DFT results

r2SCAN meta-GGA run on AcZnSnH (P3m1) finished: formation energy per atom = -0.70 eV/atom
vdW-DF-cx run on palladium platinum telluride (Pd2PtTe4) (R-3m, #166) finished: formation energy per atom = -0.34 eV/atom
r2SCAN+rVV10 run on lanthanum rhodium silicide (LaRhSi2) (Cmcm, #63) finished: formation energy per atom = -1.00 eV/atom
r2SCAN+rVV10 run on cesium molybdenum bromide (Cs2MoBr6) (I4/mmm, #139) finished: formation energy per atom = -1.39 eV/atom
r2SCAN meta-GGA run on lithium lutetium nickel boride (LiLuNi2B8) (Amm2, #38) finished: formation energy per atom = -0.35 eV/atom
r2SCAN meta-GGA run on tantalum oxyphosphate (Pnma, #62) finished: formation energy per atom = -2.81 eV/atom
r2SCAN meta-GGA run on Al2B3O6N (P6_3mc, #186) finished: formation energy per atom = -2.56 eV/atom
r2SCAN+rVV10 run on thallium gallium diselenide (I4/mcm, #140) finished: formation energy per atom = -0.68 eV/atom
r2SCAN meta-GGA run on Ba5Nd6O5(BO3)6 (R3m, #160) finished: formation energy per atom = -3.22 eV/atom
r2SCAN+D4 run on δ-cadmium iodate finished: formation energy per atom = -0.64 eV/atom
r2SCAN meta-GGA run on lithium beryllium silicide (Li6BeSi2) (P-6m2, #187) finished: formation energy per atom = -0.20 eV/atom
r2SCAN+rVV10 run on PdGeS (P2_13, #198) finished: formation energy per atom = -0.49 eV/atom
r2SCAN meta-GGA run on ytterbium magnesium germanide (YbMgGe) (Pnma, #62) finished: formation energy per atom = -0.66 eV/atom
r2SCAN meta-GGA run on NiIr3Be2 (Cmcm) finished: formation energy per atom = -0.32 eV/atom
r2SCAN meta-GGA run on thallium indium disulfide (R-3m, #166) finished: formation energy per atom = -0.70 eV/atom
r2SCAN+rVV10 run on ZrSeS (P2_1/m, #11) finished: formation energy per atom = -1.68 eV/atom
r2SCAN meta-GGA run on potassium platinum zinc oxide (K2PtZnO) (I4mm, #107) finished: formation energy per atom = -0.50 eV/atom
r2SCAN+rVV10 run on Cs2TeF6 (Fm-3m, #225) finished: formation energy per atom = -2.63 eV/atom
r2SCAN+rVV10 run on Ca5MgP4 (P21/m) finished: formation energy per atom = -1.29 eV/atom
r2SCAN meta-GGA run on cesium bismuth zirconium oxide (Cs2Bi2ZrO6) (R-3, #148) finished: formation energy per atom = -2.00 eV/atom
r2SCAN meta-GGA run on lithium nitride (LiN2) (P6_3/mmc, #194) finished: formation energy per atom = -0.28 eV/atom
r2SCAN meta-GGA run on KNa(N3)2 (Cmme) finished: formation energy per atom = -0.14 eV/atom
r2SCAN meta-GGA run on sodium indium sulfide (NaInS2) (Pmc2_1, #26) finished: formation energy per atom = -1.06 eV/atom
r2SCAN meta-GGA run on Na3Al3(BO3)4 (F-43c) finished: formation energy per atom = -2.76 eV/atom